Simulation summary

Calculations on Cl (Cmce) with QSGW (remark: doubtful: the step to a band edge, which was taken from another method's bands, may not hold here) yield a calculated energy band gap of 7.44 eV.

With WC, we obtain for CuAlSiTe4 (I-4) (-3% biaxial strain in the (001) plane, other dimensions held) a calculated energy band gap of 0.96 eV.

With HSEsol, we obtain for AuZn3 (Pmm2) a calculated energy band gap of 0.00 eV. As measured, AuZn3 (primitive cubic, Pm-3n) has a band gap of 0 eV (a metal, no gap).

Calculations on Rb2TeO2F4 (I4/m) with DD-r²SCANH yield a calculated energy band gap of 8.75 eV.

Calculations on Al2B4As3PSb2 (Cm) (+3% uniaxial strain along [010]) with HSE yield a calculated energy band gap of 0.95 eV.

Calculations on chalcopyrite cadmium silicon diarsenide (under 4 GPa) with PBEsol0 yield a calculated energy band gap of 2.23 eV. Measurements on CdSiAs2 (chalcopyrite, I-42d) at ambient pressure find a band gap of 1.6 eV (298 K).

With HSE, we obtain for BaCaTi2O6 (Pmm2) (+2.4% biaxial strain in the (100) plane, other dimensions held) a calculated energy band gap of 4.03 eV.

Calculations on Ge2MnSe4 (C2/m) (two-up, one-down spin sequence) with r²SCAN+rVV10 yield a calculated energy band gap of 0.00 eV.

Calculations on C5H8BrIN2OS (P-1) with r²SCAN yield a calculated energy band gap of 2.70 eV.

Calculations on BeHg3S2Te2 (R3m) (on the lattice of BeCd3S2Te2) with GGA-PBEsol yield a calculated energy band gap of 0.00 eV.

With M11, we obtain for YCu2BiO2Se2 (Cmm2) (P4mm order) a calculated energy band gap of 6.35 eV.

With r²SCAN, we obtain for MoSiGe (P3212) (remark: doubtful: the gap is so narrow that the bands may be crossed or inverted) a calculated energy band gap of 0.12 eV.

Calculations on BaHSI (P63mc) with PBEsol+D3(BJ) yield a calculated energy band gap of 3.78 eV.

With r²SCAN, we obtain for Tl4IrS4 (C2/m) (remark: doubtful: a missing or small moment may come from starting with too little spin, or none) a calculated energy band gap of 0.00 eV.

Calculations on NiFeCaSi2 (I-4m2) (under biaxial strain of -3% in the (001) plane, other dimensions fixed) with r²SCAN yield a calculated energy band gap of 0.00 eV.

Calculations on NiCoTi2Si2 (R3m) (+1% isotropic strain within the (0001) plane) with GGA-PBEsol yield a calculated energy band gap of 0.00 eV.

With HSE, we obtain for CdAl2SnO6 (P-3m1) (+1% biaxial strain in the (0001) plane) a calculated energy band gap of 0.31 eV.

Calculations on HgLi2GeS3Se (Cm) with revM06 yield a calculated energy band gap of 4.12 eV.

With B1WC, we obtain for ordered WAl0.5In0.5S4 (Cm) a calculated energy band gap of 0.95 eV.

With GGA-PBEsol, we obtain for Ru3Cu5Ni4 (P3m1) a calculated energy band gap of 0.00 eV.

Calculations on Sr3Bi2O4Te2 (R-3m) with HLE17 yield a calculated energy band gap of 1.32 eV.

Calculations on Zn3Ni2CoIr3Y6 (Imm2) with DFT-LDA yield a calculated energy band gap of 0.00 eV.

With GGA-PBEsol, we obtain for NiPtCo4Fe4 (Amm2) (under 5 GPa) a calculated energy band gap of 0.00 eV.

With TASK, we obtain for BiPbSbB2O7 (R3) a calculated energy band gap of 3.14 eV.

Calculations on Ru2MgP (Cmcm) with GGA-PBEsol yield a calculated energy band gap of 0.00 eV.

Calculations on TiVMn2S8 (P-1) with rVV10 yield a calculated energy band gap of 0.00 eV.

With GGA-PBEsol, we obtain for B7N4P3 (I-4m2) (+2% uniaxial strain along [100]) a calculated energy band gap of 0.36 eV.

Calculations on TaGaBa2O6 (I4/mmm) (fixed Sr2GaTaO6 cell) with HSE06@PBE yield a calculated energy band gap of 5.89 eV.

With vdW-DF-C09, we obtain for Ga4N2PSb (R3m) a calculated energy band gap of 0.00 eV.

Calculations on a sheet of InCl3 (on the lattice of InBr3) with DFT-LDA yield a calculated energy band gap of 3.57 eV.

Calculations on CuCo2NbTi (Pmc21) with HISS yield a calculated energy band gap of 0.00 eV.

With r²SCAN, we obtain for InGaFe (Pmmm) (fixed FeGaAl cell) a calculated energy band gap of 0.00 eV.